SevenNet-l3i5 (machine-learned potential) gives tetragonal Ca2Ir4LiSi3 (P-4m2) an elastic tensor component C44 of 41.73 GPa, a polycrystalline Poisson's ratio ν (Hill average) of 0.368, a longitudinal wave speed c_L in a polycrystal of 4.785 km/s, a transverse sound velocity v_t of the polycrystalline aggregate of 2.189 km/s and a Θ_D (elastic) of 285.7 K.

MACE-MPA-0 (machine-learned potential) gives SrAuGa6 (P4/mmm) an elastic tensor component C44 of 30.47 GPa, a polycrystalline Poisson's ratio ν (Hill average) of 0.316, a longitudinal wave speed c_L in a polycrystal of 3.584 km/s, a transverse sound velocity v_t of the polycrystalline aggregate of 1.860 km/s and a Θ_D (elastic) of 224.4 K.

MACE-MPA-0 (machine-learned potential) predicts that tetragonal LaTa2Si2C (P4/mmm) has an elastic tensor component C44 of 75.45 GPa, a polycrystalline Poisson's ratio ν (Hill average) of 0.268, a longitudinal wave speed c_L in a polycrystal of 5.445 km/s, a transverse sound velocity v_t of the polycrystalline aggregate of 3.066 km/s and a Θ_D (elastic) of 388.7 K.

PET-OMAD-S (machine-learned potential) gives rhombohedral ordered In0.25Ga0.75N (R3m) (on the lattice of InAl3N4) an elastic tensor component C44 of 63.33 GPa, a polycrystalline Poisson's ratio ν (Hill average) of 0.331, a longitudinal wave speed c_L in a polycrystal of 6.846 km/s, a transverse sound velocity v_t of the polycrystalline aggregate of 3.438 km/s and a Θ_D (elastic) of 506.0 K.

SevenNet-0 (machine-learned potential) predicts that tetragonal Fe2PtGa3 (P4/mmm) has an elastic tensor component C44 of 48.09 GPa, a polycrystalline Poisson's ratio ν (Hill average) of 0.363, a longitudinal wave speed c_L in a polycrystal of 3.852 km/s, a transverse sound velocity v_t of the polycrystalline aggregate of 1.784 km/s and a Θ_D (elastic) of 251.8 K.

MACE-MPA-0 (machine-learned potential) gives trigonal CrNb3C2N2 (P3m1) an elastic tensor component C44 of 71.96 GPa, a polycrystalline Poisson's ratio ν (Hill average) of 0.341, a longitudinal wave speed c_L in a polycrystal of 7.604 km/s, a transverse sound velocity v_t of the polycrystalline aggregate of 3.737 km/s and a Θ_D (elastic) of 568.0 K.

PET-OMat-S+D3(BJ) (machine-learned potential) gives trigonal ordered Sn0.375Ge0.3125Si0.3125 (P3m1) an elastic tensor component C44 of 29.66 GPa, a polycrystalline Poisson's ratio ν (Hill average) of 0.204, a Vickers hardness (empirical model) of 5.049 GPa, a longitudinal wave speed c_L in a polycrystal of 4.344 km/s, a transverse sound velocity v_t of the polycrystalline aggregate of 2.649 km/s and a Θ_D (elastic) of 292.2 K.

PET-OMat-S (machine-learned potential) predicts that tetragonal Ni5AgP (P4/mmm) has an elastic tensor component C44 of 62.60 GPa, a polycrystalline Poisson's ratio ν (Hill average) of 0.340, a longitudinal wave speed c_L in a polycrystal of 5.462 km/s, a transverse sound velocity v_t of the polycrystalline aggregate of 2.688 km/s and a Θ_D (elastic) of 390.7 K.

PET-MAD-S 1.6 (machine-learned potential) gives hexagonal Zr6ZnBi2 (P-62m) an elastic tensor component C44 of 55.43 GPa, a polycrystalline Poisson's ratio ν (Hill average) of 0.295, a longitudinal wave speed c_L in a polycrystal of 4.399 km/s, a transverse sound velocity v_t of the polycrystalline aggregate of 2.371 km/s and a Θ_D (elastic) of 277.6 K.

MACE-MPA-0 (machine-learned potential) predicts that Ta8Si (I4/mmm) (remark: doubtful: the cell is unstable against strain in DFT) has an elastic tensor component C44 of 65.85 GPa and a polycrystalline Poisson's ratio ν (Hill average) of 0.400.

MACE-MPA-0 (machine-learned potential) gives hexagonal Sc3Ir2Cd3 (P-62m) an elastic tensor component C44 of 35.00 GPa, a polycrystalline Poisson's ratio ν (Hill average) of 0.319, a longitudinal wave speed c_L in a polycrystal of 3.968 km/s, a transverse sound velocity v_t of the polycrystalline aggregate of 2.044 km/s and a Θ_D (elastic) of 252.9 K.

PET-OMat-S (machine-learned potential) gives rhombohedral Ti2W2C3 (R-3m) (remark: doubtful: the cell is unstable against strain in DFT) an elastic tensor component C44 of 32.51 GPa, a polycrystalline Poisson's ratio ν (Hill average) of 0.340, a longitudinal wave speed c_L in a polycrystal of 5.090 km/s, a transverse sound velocity v_t of the polycrystalline aggregate of 2.507 km/s and a Θ_D (elastic) of 370.6 K.

r2SCAN+rVV10 predicts that hexagonal GeSSe (P6_3mc) has an elastic tensor component C44 of 10.36 GPa and a polycrystalline Poisson's ratio ν (Hill average) of 0.237.

PET-MAD-S 1.6 (machine-learned potential) predicts that Zr4InGaC2 (R-3m) has an elastic tensor component C44 of 58.76 GPa, a polycrystalline Poisson's ratio ν (Hill average) of 0.239, a longitudinal wave speed c_L in a polycrystal of 5.611 km/s, a transverse sound velocity v_t of the polycrystalline aggregate of 3.287 km/s and a Θ_D (elastic) of 416.1 K.

PET-OMat-S (machine-learned potential) predicts that rhombohedral ordered In0.6Al0.4P (R3m) has an elastic tensor component C44 of 31.81 GPa, a polycrystalline Poisson's ratio ν (Hill average) of 0.272, a Vickers hardness (empirical model) of 5.432 GPa, a longitudinal wave speed c_L in a polycrystal of 5.487 km/s, a transverse sound velocity v_t of the polycrystalline aggregate of 3.071 km/s and a Θ_D (elastic) of 352.4 K.

DFT-r2SCAN predicts that cubic Sc2RhCu (Fm-3m) has an elastic tensor component C44 of 48.34 GPa, a polycrystalline Poisson's ratio ν (Hill average) of 0.340, a longitudinal wave speed c_L in a polycrystal of 5.301 km/s, a transverse sound velocity v_t of the polycrystalline aggregate of 2.610 km/s and a Θ_D (elastic) of 340.8 K.

PET-OMat-S (machine-learned potential) gives tetragonal Mg4LaGa3 (P4/mmm) an elastic tensor component C44 of 35.79 GPa, a polycrystalline Poisson's ratio ν (Hill average) of 0.230, a longitudinal wave speed c_L in a polycrystal of 4.801 km/s, a transverse sound velocity v_t of the polycrystalline aggregate of 2.844 km/s and a Θ_D (elastic) of 330.4 K.

PET-OMat-S (machine-learned potential) predicts that hexagonal TiNbGaC (P-6m2) has an elastic tensor component C44 of 114.0 GPa, a polycrystalline Poisson's ratio ν (Hill average) of 0.230, a longitudinal wave speed c_L in a polycrystal of 6.622 km/s, a transverse sound velocity v_t of the polycrystalline aggregate of 3.922 km/s and a Θ_D (elastic) of 533.4 K.

MACE-MPA-0 (machine-learned potential) predicts that rhombohedral Cu2In2SnSb (R3m) (on the lattice of Au2In2SnSb) has an elastic tensor component C44 of 10.86 GPa, a polycrystalline Poisson's ratio ν (Hill average) of 0.365, a longitudinal wave speed c_L in a polycrystal of 2.567 km/s, a transverse sound velocity v_t of the polycrystalline aggregate of 1.184 km/s and a Θ_D (elastic) of 134.1 K.

PET-MAD-S 1.6 (machine-learned potential) gives hexagonal Zr2GaC (P6_3/mmc) an elastic tensor component C44 of 88.00 GPa, a polycrystalline Poisson's ratio ν (Hill average) of 0.197, a longitudinal wave speed c_L in a polycrystal of 6.203 km/s, a transverse sound velocity v_t of the polycrystalline aggregate of 3.810 km/s and a Θ_D (elastic) of 486.7 K.

MACE-MPA-0 (machine-learned potential) predicts that tetragonal HfHgGa2 (P4/mmm) has an elastic tensor component C44 of 44.64 GPa, a polycrystalline Poisson's ratio ν (Hill average) of 0.325, a longitudinal wave speed c_L in a polycrystal of 3.595 km/s, a transverse sound velocity v_t of the polycrystalline aggregate of 1.830 km/s and a Θ_D (elastic) of 231.0 K.

EAM (force field) predicts that hexagonal MoAu7 (P-6m2) has an elastic tensor component C44 of 21.51 GPa, a polycrystalline Poisson's ratio ν (Hill average) of 0.416, a longitudinal wave speed c_L in a polycrystal of 3.325 km/s, a transverse sound velocity v_t of the polycrystalline aggregate of 1.260 km/s and a Θ_D (elastic) of 165.1 K.

DFT-PBEsol predicts that tetragonal MnFeHfSi2 (I-4m2) has an elastic tensor component C44 of 97.99 GPa, a polycrystalline Poisson's ratio ν (Hill average) of 0.305, a longitudinal wave speed c_L in a polycrystal of 6.003 km/s, a transverse sound velocity v_t of the polycrystalline aggregate of 3.182 km/s and a Θ_D (elastic) of 443.9 K.

PET-MAD-S 1.6 (machine-learned potential) gives tetragonal Ba2Pt2Pd2As3 (I-4m2) an elastic tensor component C44 of 34.33 GPa, a polycrystalline Poisson's ratio ν (Hill average) of 0.330, a longitudinal wave speed c_L in a polycrystal of 3.855 km/s, a transverse sound velocity v_t of the polycrystalline aggregate of 1.943 km/s and a Θ_D (elastic) of 231.3 K.